Within r2SCAN meta-GGA, a free-standing (100) slab, 0.41 nm thick, of gold (Fm-3m) (2 atomic layers, 300 K, current along [001]) (remark: not checked against measurements) is found to have a ballistic conductance per width of 5.45 G₀/nm, a ballistic conductance per cross-sectional area of 1.02 ×10¹⁵ S/m², a ratio to the bulk's ballistic conductance per area of 1.18 and a ratio to the bulk's conductivity (at the same constant relaxation time) of 1.12.
A free-standing (100) slab, 0.78 nm thick, of platinum (Fm-3m) (4 atomic layers, 300 K, current along [011]) was studied in r2SCAN on rescaled PBEsol geometries (remark: not checked against measurements), where its ballistic conductance per width (Fermi level shifted by -0.2 eV) equals 15.5 G₀/nm, its ballistic conductance per width (Fermi level shifted by -0.1 eV) equals 15.7 G₀/nm, its ballistic conductance per width (Fermi level shifted by +0.1 eV) equals 14.4 G₀/nm and its ballistic conductance per width (Fermi level shifted by +0.2 eV) equals 12.6 G₀/nm.
A free-standing (010) slab, 0.54 nm thick, of platinum monosilicide (Pnma) (3 atomic layers, 300 K, current along [100]) was studied in RPBE on rescaled r2SCAN geometries (remark: not checked against measurements), where its ballistic conductance per width equals 3.62 G₀/nm, its ballistic conductance per cross-sectional area equals 0.512 ×10¹⁵ S/m², its ratio to the bulk's ballistic conductance per area equals 1.18 and its ratio to the bulk's conductivity (at the same constant relaxation time) equals 0.803.
Within PBEsol on rescaled r2SCAN geometries, a free-standing (100) slab, 1.33 nm thick, of elemental rhodium (Fm-3m) (7 atomic layers, 300 K, current along [011]) (remark: not checked against measurements) is found to have a ballistic conductance per width (Fermi level shifted by -0.2 eV) of 32.6 G₀/nm, a ballistic conductance per width (Fermi level shifted by -0.1 eV) of 31.4 G₀/nm, a ballistic conductance per width (Fermi level shifted by +0.1 eV) of 31.2 G₀/nm and a ballistic conductance per width (Fermi level shifted by +0.2 eV) of 32.0 G₀/nm.
Within RPBE on rescaled r2SCAN geometries, a free-standing 0.5 nm thick (100) film of Ta (Im-3m) (3 atomic layers, 300 K, current along [011]) (remark: not checked against measurements) is found to have a ballistic conductance per width of 6.91 G₀/nm, a ballistic conductance per cross-sectional area of 1.07 ×10¹⁵ S/m², a ratio to the bulk's ballistic conductance per area of 0.635 and a ratio to the bulk's conductivity (at the same constant relaxation time) of 0.582.
A free-standing (110) slab, 0.73 nm thick, of metallic silver (Fm-3m) (5 atomic layers, 300 K, current along [001]) was studied in PBEsol + non-self-consistent spin-orbit coupling on rescaled r2SCAN geometries (remark: not checked against measurements), where its ballistic conductance per width equals 7.51 G₀/nm, its ballistic conductance per cross-sectional area equals 0.813 ×10¹⁵ S/m², its ratio to the bulk's ballistic conductance per area equals 0.934 and its ratio to the bulk's conductivity (at the same constant relaxation time) equals 0.786.
A free-standing 1.06 nm thick (110) film of IrAl (Pm-3m) (5 atomic layers, with 7.9 F atoms/nm² adsorbed in an ordered layer on the top face, 300 K, current along [001]) was studied in PBEsol + non-self-consistent spin-orbit coupling on rescaled r2SCAN geometries (remark: not checked against measurements), where its ballistic conductance per width (Fermi level shifted by -0.2 eV) equals 9.73 G₀/nm, its ballistic conductance per width (Fermi level shifted by -0.1 eV) equals 9.55 G₀/nm, its ballistic conductance per width (Fermi level shifted by +0.1 eV) equals 8.42 G₀/nm and its ballistic conductance per width (Fermi level shifted by +0.2 eV) equals 7.64 G₀/nm.
A free-standing (111) slab, 4 nm thick, of iridium (Fm-3m) (18 atomic layers, 300 K, current along [10-1]) was studied in PBEsol + non-self-consistent spin-orbit coupling on rescaled r2SCAN geometries (remark: not checked against measurements; a lower magnetic state may have been missed), where its ballistic conductance per width (Fermi level shifted by -0.2 eV) equals 85.6 G₀/nm, its ballistic conductance per width (Fermi level shifted by -0.1 eV) equals 85.8 G₀/nm, its ballistic conductance per width (Fermi level shifted by +0.1 eV) equals 84.5 G₀/nm and its ballistic conductance per width (Fermi level shifted by +0.2 eV) equals 86.6 G₀/nm.
A free-standing (100) slab, 0.66 nm thick, of cobalt monosilicide (P213) (12 atomic layers, both faces Co/Si-terminated and cut 1.32 Å above the next Co/Si layer, 300 K, current along the more conductive in-plane <100> axis) was studied in r2SCAN meta-GGA (remark: not checked against measurements; magnetic here, unlike the bulk, perhaps spuriously; functionals differ widely on its moments), where its ballistic conductance per width equals 2.73 G₀/nm, its ballistic conductance per cross-sectional area equals 0.322 ×10¹⁵ S/m², its ratio to the bulk's ballistic conductance per area equals 4.90, its ratio to the bulk's conductivity (at the same constant relaxation time) equals 7.69 and its share of the ballistic conductance in the majority spin channel equals 53 %.
Within r2SCAN meta-GGA, a free-standing 3.13 nm thick (100) film of RhAl (Pm-3m) (21 atomic layers, both faces Al-terminated, 300 K, current along [010]) (remark: not checked against measurements; magnetic here, unlike the bulk, perhaps spuriously) is found to have a ballistic conductance per width (Fermi level shifted by -0.2 eV) of 17.7 G₀/nm, a ballistic conductance per width (Fermi level shifted by -0.1 eV) of 19.3 G₀/nm, a ballistic conductance per width (Fermi level shifted by +0.1 eV) of 22.3 G₀/nm and a ballistic conductance per width (Fermi level shifted by +0.2 eV) of 24.6 G₀/nm.
A free-standing (100) slab, 1.07 nm thick, of copper (Fm-3m) (6 atomic layers, 300 K, current along [011]) was studied in PBEsol on rescaled r2SCAN geometries (remark: not checked against measurements), where its ballistic conductance per width equals 15.8 G₀/nm, its ballistic conductance per cross-sectional area equals 1.14 ×10¹⁵ S/m², its ratio to the bulk's ballistic conductance per area equals 0.966 and its ratio to the bulk's conductivity (at the same constant relaxation time) equals 0.858.
Within PBEsol on rescaled r2SCAN geometries, a free-standing (110) slab, 0.99 nm thick, of copper dialuminide (I4/mcm) (9 atomic layers, both faces Al-terminated and cut 1.35 Å above the next Al layer, with 4.9 N atoms/nm² adsorbed in an ordered layer on the top face, 300 K, current along [001]) (remark: not checked against measurements) is found to have a ballistic conductance per width (Fermi level shifted by -0.2 eV) of 6.08 G₀/nm, a ballistic conductance per width (Fermi level shifted by -0.1 eV) of 7.06 G₀/nm, a ballistic conductance per width (Fermi level shifted by +0.1 eV) of 7.01 G₀/nm and a ballistic conductance per width (Fermi level shifted by +0.2 eV) of 7.36 G₀/nm.
Within r2SCAN meta-GGA, a free-standing (110) slab, 1.78 nm thick, of molybdenum (Im-3m) (8 atomic layers, with 7.1 N atoms/nm² adsorbed in an ordered layer on the top face, 300 K, current along [1-1-1]) (remark: not checked against measurements) is found to have a ballistic conductance per width of 22.8 G₀/nm, a ballistic conductance per cross-sectional area of 0.991 ×10¹⁵ S/m², a ratio to the bulk's ballistic conductance per area of 0.823, a ratio to the bulk's conductivity (at the same constant relaxation time) of 0.621 and a ratio to the clean film's ballistic conductance (along the same crystal direction) of 0.764.
Within RPBE on rescaled r2SCAN geometries, a free-standing (0001) slab, 0.64 nm thick, of elemental ruthenium (P63/mmc) (3 atomic layers, with 7.9 O atoms/nm² adsorbed in an ordered layer on the top face, 300 K, current along [1-100]) (remark: not checked against measurements) is found to have a ballistic conductance per width of 11.0 G₀/nm, a ballistic conductance per cross-sectional area of 1.32 ×10¹⁵ S/m², a ratio to the bulk's ballistic conductance per area of 0.952, a ratio to the bulk's conductivity (at the same constant relaxation time) of 0.604 and a ratio to the clean film's ballistic conductance (along the same crystal direction) of 0.839.
A free-standing (100) slab, 0.77 nm thick, of nickel monosilicide (Pnma) (12 atomic layers, both faces Si-terminated and cut 0.87 Å above the next Ni layer, with 5.4 Cl atoms/nm² adsorbed in an ordered layer on the top face, 300 K, current along [001]) was studied in PBEsol on rescaled r2SCAN geometries (remark: not checked against measurements), where its ballistic conductance per width equals 3.33 G₀/nm, its ballistic conductance per cross-sectional area equals 0.337 ×10¹⁵ S/m², its ratio to the bulk's ballistic conductance per area equals 0.658, its ratio to the bulk's conductivity (at the same constant relaxation time) equals 0.354 and its ratio to the clean film's ballistic conductance (along the same crystal direction) equals 0.805.
Within RPBE on rescaled r2SCAN geometries, a free-standing (0001) slab, 0.43 nm thick, of tantalum(III) nitride (P-6m2) (3 atomic layers, both faces Ta-terminated, 300 K, current along [11-20]) (remark: not checked against measurements; functionals differ widely on its moments) is found to have a ballistic conductance per width (Fermi level shifted by -0.2 eV) of 9.87 G₀/nm, a ballistic conductance per width (Fermi level shifted by -0.1 eV) of 9.06 G₀/nm, a ballistic conductance per width (Fermi level shifted by +0.1 eV) of 5.93 G₀/nm and a ballistic conductance per width (Fermi level shifted by +0.2 eV) of 4.73 G₀/nm.
Within PBEsol on rescaled r2SCAN geometries, a free-standing 1.11 nm thick (0001) film of MoP (P-6m2) (7 atomic layers, both faces P-terminated, 300 K, current along [1-100]) (remark: not checked against measurements) is found to have a ballistic conductance per width (Fermi level shifted by -0.2 eV) of 8.50 G₀/nm, a ballistic conductance per width (Fermi level shifted by -0.1 eV) of 4.87 G₀/nm, a ballistic conductance per width (Fermi level shifted by +0.1 eV) of 6.25 G₀/nm and a ballistic conductance per width (Fermi level shifted by +0.2 eV) of 8.64 G₀/nm.
Within RPBE on rescaled r2SCAN geometries, a free-standing (110) slab, 0.61 nm thick, of nickel monoaluminide (Pm-3m) (3 atomic layers, with 8.6 N atoms/nm² adsorbed in an ordered layer on the top face, 300 K, current along [001]) (remark: not checked against measurements) is found to have a ballistic conductance per width (Fermi level shifted by -0.2 eV) of 5.06 G₀/nm, a ballistic conductance per width (Fermi level shifted by -0.1 eV) of 4.52 G₀/nm, a ballistic conductance per width (Fermi level shifted by +0.1 eV) of 6.36 G₀/nm and a ballistic conductance per width (Fermi level shifted by +0.2 eV) of 6.21 G₀/nm.
A free-standing (110) slab, 0.91 nm thick, of moly disilicide (I4/mmm) (4 atomic layers, 300 K, current along [1-1-1]) was studied in r2SCAN meta-GGA (remark: not checked against measurements), where its ballistic conductance per width (Fermi level shifted by -0.2 eV) equals 6.07 G₀/nm, its ballistic conductance per width (Fermi level shifted by -0.1 eV) equals 5.11 G₀/nm, its ballistic conductance per width (Fermi level shifted by +0.1 eV) equals 4.30 G₀/nm and its ballistic conductance per width (Fermi level shifted by +0.2 eV) equals 4.35 G₀/nm.
A free-standing (001) slab, 1.83 nm thick, of titanium monoaluminide (P4/mmm) (indices of the four-atom cell, 9 atomic layers, both faces Al-terminated, 300 K, current along [100]) was studied in RPBE on rescaled r2SCAN geometries (remark: not checked against measurements), where its ballistic conductance per width (Fermi level shifted by -0.2 eV) equals 16.9 G₀/nm, its ballistic conductance per width (Fermi level shifted by -0.1 eV) equals 17.0 G₀/nm, its ballistic conductance per width (Fermi level shifted by +0.1 eV) equals 13.5 G₀/nm and its ballistic conductance per width (Fermi level shifted by +0.2 eV) equals 11.9 G₀/nm.
A free-standing (111) slab, 0.69 nm thick, of aluminium (Fm-3m) (3 atomic layers, with 7.3 O atoms/nm² adsorbed in an ordered layer on the top face, 300 K, current along [10-1]) was studied in r2SCAN meta-GGA (remark: not checked against measurements), where its ballistic conductance per width equals 5.85 G₀/nm, its ballistic conductance per cross-sectional area equals 0.656 ×10¹⁵ S/m², its ratio to the bulk's ballistic conductance per area equals 0.478, its ratio to the bulk's conductivity (at the same constant relaxation time) equals 0.262 and its ratio to the clean film's ballistic conductance (along the same crystal direction) equals 0.549.
A free-standing 1.2 nm thick (110) film of CoAl (Pm-3m) (6 atomic layers, 300 K, current along [001]) was studied in r2SCAN on rescaled PBEsol geometries (remark: not checked against measurements), where its ballistic conductance per width equals 10.6 G₀/nm, its ballistic conductance per cross-sectional area equals 0.685 ×10¹⁵ S/m², its ratio to the bulk's ballistic conductance per area equals 1.65 and its ratio to the bulk's conductivity (at the same constant relaxation time) equals 1.25.
A free-standing (100) slab, 1.37 nm thick, of zirconium(III) nitride (Fm-3m) (6 atomic layers, 300 K, current along [011]) was studied in RPBE on rescaled r2SCAN geometries (remark: not checked against measurements), where its ballistic conductance per width (Fermi level shifted by -0.2 eV) equals 16.3 G₀/nm, its ballistic conductance per width (Fermi level shifted by -0.1 eV) equals 16.2 G₀/nm, its ballistic conductance per width (Fermi level shifted by +0.1 eV) equals 16.7 G₀/nm and its ballistic conductance per width (Fermi level shifted by +0.2 eV) equals 17.7 G₀/nm.
Within r2SCAN meta-GGA, a free-standing (111) slab, 1.77 nm thick, of ruthenium monosilicide (Pm-3m) (21 atomic layers, both faces Si-terminated, 300 K, current along [1-21]) (remark: not checked against measurements) is found to have a ballistic conductance per width of 9.34 G₀/nm, a ballistic conductance per cross-sectional area of 0.409 ×10¹⁵ S/m², a ratio to the bulk's ballistic conductance per area of 0.944 and a ratio to the bulk's conductivity (at the same constant relaxation time) of 0.701.
A free-standing (100) slab, 0.64 nm thick, of titanium(III) nitride (Fm-3m) (3 atomic layers, with 5.6 H atoms/nm² adsorbed in an ordered layer on the top face, 300 K, current along [011]) was studied in RPBE on rescaled r2SCAN geometries (remark: not checked against measurements), where its ballistic conductance per width (Fermi level shifted by -0.2 eV) equals 7.40 G₀/nm, its ballistic conductance per width (Fermi level shifted by -0.1 eV) equals 7.29 G₀/nm, its ballistic conductance per width (Fermi level shifted by +0.1 eV) equals 7.88 G₀/nm and its ballistic conductance per width (Fermi level shifted by +0.2 eV) equals 9.26 G₀/nm.
A free-standing (100) slab, 1.04 nm thick, of ruthenium monoaluminide (Pm-3m) (7 atomic layers, both faces Al-terminated, with 5.6 Cl atoms/nm² adsorbed in an ordered layer on the top face, 300 K, current along [011]) was studied in RPBE on rescaled r2SCAN geometries (remark: not checked against measurements), where its ballistic conductance per width (Fermi level shifted by -0.2 eV) equals 12.6 G₀/nm, its ballistic conductance per width (Fermi level shifted by -0.1 eV) equals 11.8 G₀/nm, its ballistic conductance per width (Fermi level shifted by +0.1 eV) equals 8.45 G₀/nm and its ballistic conductance per width (Fermi level shifted by +0.2 eV) equals 7.76 G₀/nm.
Within RPBE on rescaled r2SCAN geometries, a free-standing 0.22 nm thick (0001) film of NbSi2 (P6222) (1 atomic layer, 300 K, current along [11-20]) (remark: not checked against measurements) is found to have a ballistic conductance per width of 5.09 G₀/nm, a ballistic conductance per cross-sectional area of 1.78 ×10¹⁵ S/m², a ratio to the bulk's ballistic conductance per area of 5.03, a ratio to the bulk's conductivity (at the same constant relaxation time) of 8.29 and a share of the ballistic conductance in the majority spin channel of 52 %.
A free-standing (100) slab, 0.69 nm thick, of niobium monoarsenide (I41md) (4 atomic layers, with 2.4 H atoms/nm² adsorbed in an ordered layer on the top face, 300 K, current along [010]) was studied in RPBE on rescaled r2SCAN geometries (remark: not checked against measurements; a slightly lower magnetic state may exist), where its ballistic conductance per width equals 3.49 G₀/nm, its ballistic conductance per cross-sectional area equals 0.387 ×10¹⁵ S/m², its ratio to the bulk's ballistic conductance per area equals 7.23 and its ratio to the bulk's conductivity (at the same constant relaxation time) equals 3.35.
A free-standing (100) slab, 0.55 nm thick, of iridium monosilicide (Pnma) (6 atomic layers, both faces Si-terminated and cut 1.00 Å above the next Ir layer, 300 K, current along [010]) was studied in PBEsol + non-self-consistent spin-orbit coupling on rescaled r2SCAN geometries (remark: not checked against measurements), where its ballistic conductance per width equals 3.22 G₀/nm, its ballistic conductance per cross-sectional area equals 0.452 ×10¹⁵ S/m², its ratio to the bulk's ballistic conductance per area equals 0.664 and its ratio to the bulk's conductivity (at the same constant relaxation time) equals 0.406.
Within RPBE on rescaled r2SCAN geometries, a free-standing (001) slab, 1.49 nm thick, of titanium disilicide (Fddd) (with a the shortest axis and c the longest, 7 atomic layers, 300 K, current along [1-10]) (remark: not checked against measurements) is found to have a ballistic conductance per width of 7.18 G₀/nm, a ballistic conductance per cross-sectional area of 0.369 ×10¹⁵ S/m², a ratio to the bulk's ballistic conductance per area of 0.603 and a ratio to the bulk's conductivity (at the same constant relaxation time) of 0.364.
A free-standing (100) slab, 0.61 nm thick, of scandium trialuminide (Pm-3m) (3 atomic layers, both faces Al-terminated, with 6 H atoms/nm² adsorbed in an ordered layer on the top face, 300 K, current along [010]) was studied in r2SCAN meta-GGA (remark: not checked against measurements), where its ballistic conductance per width (Fermi level shifted by -0.2 eV) equals 5.61 G₀/nm, its ballistic conductance per width (Fermi level shifted by -0.1 eV) equals 5.42 G₀/nm, its ballistic conductance per width (Fermi level shifted by +0.1 eV) equals 5.08 G₀/nm and its ballistic conductance per width (Fermi level shifted by +0.2 eV) equals 4.79 G₀/nm.
A free-standing (100) slab, 0.24 nm thick, of AlPt (P213) (2 atomic layers, both faces Al/Pt-terminated and cut 0.92 Å above the next Al/Pt layer, 300 K, current along the less conductive in-plane <100> axis) was studied in r2SCAN meta-GGA (remark: not checked against measurements), where its ballistic conductance per width equals 4.03 G₀/nm, its ballistic conductance per cross-sectional area equals 1.28 ×10¹⁵ S/m², its ratio to the bulk's ballistic conductance per area equals 6.34 and its ratio to the bulk's conductivity (at the same constant relaxation time) equals 10.2.